Simulation summary

Formula  Symmetry  Functional  Result
B4Li4SSe6Te  P1  BEEF-vdW  ΔHf -0.54 eV atom⁻¹
Cu2N2Ti  P-3m1  HSE06 hybrid DFT  calculated E_gap 0.00 eV